| Formula | Symmetry | Method | Magnetization M [μ_B/atom] |
|---|---|---|---|
| HfMn | Pm-3m | PBE | 0.36 |
| La3Re2O10 | C2/m | PBE | 0.05 |